Calculated properties

- delafossite CuAlO2 (R-3m), Ge_{Al}, under +0.8% of biaxial strain in the (0001) plane, 1 in 7: MACE-MPA-0+D3(BJ) (machine-learned potential) ΔE_sub 4.25 eV
- TiFe (R-3m): PBE average DOS within approximately ±0.4 eV of the Fermi level 0.376 states/eV per atom
- B2 RuAl(1 1 0), 8.5 Å film: PBE surface energy per unit area 2.22 J/m^2
- In1 S1 Se2 Y1, Ca_{Y} in a sheet, 25% Ca: PW91 (remark: doubtful) WF 7.30 eV
- SiGeO4 (P21), (100) surface, 13.0 Å film: PBEsol surface energy per unit area 1.40 J/m^2
- Cd2HgS2Se (P3m1), neutral Cd vacancy (next to 1 S and 3 Se), 24-atom cell, from the pure elements: PBE E_form 3.27 eV
- orthorhombic S2 Ti1 V1(0 1 0) (Pmc2_1), 5.8 Å film: LDA average DOS within approximately ±0.2 eV of the Fermi level 0.849 states/eV per atom
- hexagonal Fe1 Pd1(10-10) (P6_3/mmc), 4.6 Å film: MEAM (force field) surface energy per unit area 1.80 J/m^2
- bcc Mo(1 1 0), 13.2 Å film: PBE (remark: doubtful: it includes the strain energy of another functional's geometry) surface energy per unit area 2.88 J/m^2 [measured: Mo (Im-3m): mean surface energy = 1.96 J/m² (solid-vapor, at the melting point)]
- orthorhombic Cd1 Mg1 S4 Se2 Zn4 (C222): GLLB-SC electron effective mass 0.19 m₀
- layered α-LiAlO2(11-20), 8.5 Å film: PBEsol CBM depth below vacuum 2.36 eV
- WMoSe4 (Pmma), sheet, 3 layers: HSEsol valence band maximum below the vacuum level 5.37 eV
- tetragonal ordered CdS0.5Se0.5 (P-4m2), P_{Se}, 1 in 8: r²SCAN a-axis lattice constant 4.230 Å, lattice constant c 6.002 Å, mean distance between the dopant and its 4 nearest neighbours 2.501 Å, change in cell volume per atom -0.810 %
- rhombohedral ordered In0.5Al0.5As0.5Sb0.5 (R3m), Ge_{As}, 1 in 7: optB88-vdW average DOS within approximately ±0.4 eV of the Fermi level 0.133 states/eV per atom
- ZrMoS4 (P-6m2), As substituting for S (next to 3 Zr), 6.25% As: r2SCAN+rVV10 average DOS within approximately ±0.4 eV of the Fermi level 0.223 states/eV per atom
- tetragonal C1 Mn2 Na2 S1 (P4mm), neutral Mn_{i}, 24-atom cell: rVV10 (remark: doubtful) average DOS within approximately ±0.4 eV of the Fermi level 0.585 states/eV per atom, spin polarization ratio near the Fermi energy -12.47 %, M_tot per cell 6.9 Bohr magnetons, largest atomic spin magnetic moment 1.662 Bohr magnetons
- monoclinic Nb1 S6 W2 (Cm), two-dimensional structure, 2 layers: LDA calculated band-gap energy 0.00 eV
- InGaS3 (R32), neutral Ga-on-In antisite, 30-atom cell, from the pure elements: PBE E_form 0.13 eV
- monoclinic Hf1 S2 Se2 Sn1 (Pm): PBE+D3(BJ) (remark: without LO-TO splitting) top zone-centre optical mode 314 1/cm
- monoclinic Bi1 Sb1 Se1 Te2 (Pm), two-dimensional structure, 2 layers: r2SCAN+D3(BJ) (remark: doubtful) CBM depth below vacuum 4.39 eV
- CoAsP (P21), (100) surface, 10.4 Å film: PBE mean NN distance 2.251 Å, distance between the top and bottom atomic planes of the slab 8.772 Å, minimum nearest-neighbour distance 2.174 Å
- chalcopyrite Ga2PAs (I-42d): PBEsol Voigt–Reuss–Hill shear modulus 48.06 GPa, Hill-averaged Young's modulus 119.3 GPa, elastic stiffness constant C11 121.8 GPa, elastic stiffness constant C12 54.35 GPa, elastic stiffness constant C13 54.59 GPa, elastic stiffness constant C33 121.6 GPa
- orthorhombic ordered AlP0.75As0.25 (Amm2), Hg_{Al} (next to 4 P), under -1.2% of biaxial strain in the (001) plane, 1 in 16: PBE (remark: doubtful: it includes the strain energy of another functional's geometry) ΔE_sub 2.33 eV
- galena (PbS), (0 0 1) face, 12.0 Å film: PET-OMat-S (machine-learned potential) surface energy per unit area 0.13 J/m^2